DFT results

crystal; symmetry; system; method; remark; result
Ca8Mn15CoSb16 (calcium manganese cobalt antimonide); Cm; -; r2SCANh; -; "density 4.91 g/cm3; E_hull (compound itself excluded from the hull) 13 meV/atom"
Rh2Zr4Te13; C2/m; -; r2SCAN+rVV10; -; "layer exfoliation energy 20.5 meV/Å²; non-dispersion part of the exfoliation energy 4.89 meV/Å²"
Tl2BeGeTe4; I-42m; -; r2SCAN+rVV10; -; bulk modulus K 30 GPa
NbCd8Zn7Si16P32; I-4; -; r²SCAN; the magnetic order is undecided; "largest atomic magnetic moment 0.47 μB; J_s 0.01 T; energy of the lowest non-ferromagnetic order relative to the ferromagnetic state 0.0 meV per magnetic atom"
Zr-Cu compound Zr2Cu; I4/mmm; -; r²SCAN; -; bulk modulus K 114 GPa
chalcopyrite CuBSe2; I-42d; -; r2SCAN+rVV10; -; net magnetization 0.00 μ_B/atom
UOs2Si2; I4/mmm; -; GGA-PBEsol; -; calculated bandgap energy 0.00 eV
Mg-Nb-Ga compound MgNb18Ga11; C2; -; r²SCAN; -; "shear modulus 102 GPa; E 255 GPa"
Co-Ni compound Co3Ni4; I4/mmm; -; r²SCAN; -; "largest atomic magnetic moment 1.99 μB; J_s 1.31 T; abs(P(E_F)) 68 %; energy of the lowest non-ferromagnetic order relative to the ferromagnetic state 43 meV per magnetic atom"
Ca2Ge3O8; C2/m; -; the study of doping limits (r2SCAN, against HSE06's band edges); -; n-type doping limit below the conduction band minimum 0.25 eV
Sc32Mg16BO16; R3m; non-spin-polarized; r²SCAN; -; average volume per atom 17.3 Å3/atom
YRhGe (yttrium rhodium germanide); Pnma; -; r²SCAN; -; average volume per atom 18.7 Å3/atom